Simulation summary

With r2SCAN on r2SCAN+rVV10 geometries, we obtain for the adsorbed product of the step O-Hf(NEt2)3* → O-HfH(NEt2)2* + EtN=CHMe (earlier: Hf(NEt2)4 binds at O-H and loses NEt2 as HNEt2) on α-cristobalite SiO2 (101) with silanol number αOH = 4.9 nm⁻² (single silanols) (coverage = 0.61/nm2) (remark: the product may have lower forms) a vacuum-level shift upon adsorption (vs. the adsorbate-free surface) of -0.36 eV.

With r2SCAN on r2SCAN+rVV10 geometries, we obtain for intact adsorbed GaEt3 on bare monoclinic HfO2(-111) (coverage 0.76 per nm²) a vacuum-level shift upon adsorption (vs. the adsorbate-free surface) of -0.03 eV.

With r2SCAN on r2SCAN+rVV10 geometries, we obtain for intact adsorbed CH2 on Si(100)-(2×1) with the dangling bond of every dimer atom saturated by one H (coverage = 0.85/nm2) (remark: at best metastable, as a reacted form is lower; a bond of the surface opens) a vacuum-level shift upon adsorption (vs. the adsorbate-free surface) of 0.07 eV.

With r2SCAN on r2SCAN+rVV10 geometries, we obtain for reacted MoO2Cl2 (split into ClMoO2 (on Al and N) and Cl (on Al)) on pristine AlN(10-10) (coverage = 1.08/nm2) (remark: other products may be lower) a vacuum-level shift upon adsorption (vs. the adsorbate-free surface) of 1.50 eV.

Calculations on intact adsorbed ZrCl4 on bare MgO(100) (coverage 0.71 per nm²) with r2SCAN on r2SCAN+rVV10 geometries (remark: a bond of the surface opens) yield a vacuum-level shift upon adsorption (vs. the adsorbate-free surface) of 0.90 eV.

Calculations on intact adsorbed EtSH on bare α-Al2O3 (0001) substrate (coverage = 0.73/nm2) with r2SCAN on r2SCAN+rVV10 geometries yield a vacuum-level shift upon adsorption (vs. the adsorbate-free surface) of -0.50 eV.

With r2SCAN on r2SCAN+rVV10 geometries, we obtain for the adsorbed product of the step N-H* + N-SiH(NMe2)2* → (N)2SiH(NMe2)* + HNMe2 (earlier: SiH(NMe2)3 binds at N-H and loses NMe2 as HNMe2) on β-Si3N4(0001) with 6.0 NH2 and 6.0 NH per nm² (coverage 0.67 per nm²) (remark: the product may have lower forms) a vacuum-level shift upon adsorption (vs. the adsorbate-free surface) of 0.13 eV.

Calculations on reacted Hf(OMe)4 (inserted into a surface Ge-Si bond) on Si0.5Ge0.5(100)-(2×1):H with one H per dimer atom (coverage = 0.82/nm2) with r2SCAN on r2SCAN+rVV10 geometries (remark: one random arrangement of the alloy; other products may be lower) yield a vacuum-level shift upon adsorption (vs. the adsorbate-free surface) of -0.74 eV.